Computed values

- AlAsInP (space group R3m), -1.5% biaxial strain in the (0001) plane: LDA calculated energy gap 0.62 eV
- PbSiAs2 (space group R3m), at 4.5 GPa: LDA calculated energy gap 0.00 eV
- CsKSnCl6 (space group F-43m), -1.6% uniaxial strain along [001]: HSE06@PBE calculated energy gap 3.82 eV
- SnGeSi2O8 (space group Pm), -0.75% biaxial strain in the (001) plane: PBEsol calculated energy gap 2.40 eV
- baddeleyite-type O2Ti (space group P21/c): SCAN calculated energy gap 2.59 eV; vs expt.: O2Ti (phase not stated): band gap = 3.2 eV (bulk)
- zinc-blende GaP (space group F-43m): PBE0 calculated energy gap 2.96 eV; vs expt.: band gap = 2.3 eV (zincblende, 300 K)
- PtSe2Te2W (space group Pm): rev-vdW-DF2 calculated energy gap 0.00 eV
- GeSb2Se2Te2, free-standing 2D crystal: HSE06@PBE calculated energy gap 0.73 eV
- Fe6Co (space group C2/m), -0.5% uniaxial strain along [001]: PBE calculated energy gap 0.00 eV
- BrGePPb (space group Pmn21), +2% biaxial strain in the (010) plane, other dimensions held: r2SCAN+rVV10 calculated energy gap 0.98 eV
- GeN8Si5 (space group I-4), -0.75% uniaxial strain along [110]: LDA calculated energy gap 3.63 eV
- AlB5N6 (space group R32): LDA calculated energy gap 3.63 eV
- CuC5N3H4S (space group P21), at 2 GPa: r2SCAN+D3(BJ) calculated energy gap 1.42 eV
- CdS (space group F-43m), on the lattice of CdSe: PBE calculated energy gap 0.71 eV; vs expt.: unstrained CdS (phase not stated): band gap = 2.4 eV (bulk crystal)
- SrGaAl2As (space group P3m1): r2SCAN calculated energy gap 0.00 eV
- HgLa2 (space group P63/mmc): LDA calculated energy gap 0.00 eV
- GeIrRu (space group P63/mmc): PBEsol calculated energy gap 0.00 eV
- Al2O6SrZr (space group R32), at 4 GPa: HSE06@PBE calculated energy gap 5.56 eV
- rhombohedral F3Fe (space group R-3c): PBEsol calculated energy gap 1.62 eV
- C, free-standing 2D crystal, +4% uniaxial strain in its plane, at right angles to a shortest lattice vector, other dimensions held: AM05 calculated energy gap 0.00 eV
- B2SiTa3 (space group P-3m1), on the lattice of Ta3C2Si: LDA calculated energy gap 0.00 eV
- In4Ga2Se5S, sheet, -1.5% biaxial strain in its plane: PBE0@PBE calculated energy gap 3.47 eV
- Ba3SeTe2 (space group P-6m2): HSE06@PBE calculated energy gap 2.50 eV
- BiLaMnO (space group P4/nmm), at 4 GPa: SCAN calculated energy gap 0.57 eV